According to r2SCAN+D3(BJ)-ATM, beta-Lu2Si2O7 has a static relative permittivity of 8.4.